DFT results

| Compound | Theory | Remark | Thermochemical threshold energy at 0 K [eV] |
|---|---|---|---|
| gas-phase dissociative ionization e⁻ + SnH2(tBu) → SnH2⁺ (as loosely held pieces) + tBu + 2 e⁻ | CCSD(T)//ωB97X-D3(BJ) | not checked against measurements | 9.15 |
| gas-phase dissociative ionization e⁻ + GeH3(OMe) → GeH2(OMe) + H⁺ + 2 e⁻ | ωB97M-V//ωB97X-D3(BJ) | not checked against measurements | 16.93 |
| ionizing electron–SiH3(OAc) collision in the gas phase that yields the SiH3 cation, a neutral OAc fragment and 2 free electrons | ωB97M-V//ωB97X-D3(BJ) | not checked against measurements | 12.93 |
| the gas-phase ion-pair formation e⁻ + ZrOBr → ZrBr⁺ + O⁻ + e⁻ | PBE0-D3(BJ)//ωB97X-D3(BJ) | not checked against measurements | 12.84 |
| gas-phase dissociative ionization e⁻ + MoCp(allyl) → Mo(allyl) + Cp⁺ + 2 e⁻ | r²SCAN-D4//ωB97X-D3(BJ) | not checked against measurements; a ground state's spin is unsure | 12.14 |
| gas-phase dissociative ionization e⁻ + Hf(iPr)Cl3 → Hf(iPr)Cl2⁺ (rearranged) + Cl + 2 e⁻ | r²SCAN-D4//ωB97X-D3(BJ) | not checked against measurements | 12.01 |
| gas-phase DEA pathway of YCl2(SH) with YCl2⁻ as the ionic fragment and SH as the neutral fragment | PBE0-D3(BJ)//ωB97X-D3(BJ) | not checked against measurements | 2.62 |
| Cl-loss channel forming CdCl⁻ in DEA to gaseous CdCl2 | CCSD(T)//ωB97X-D3(BJ) | not checked against measurements | 1.48 |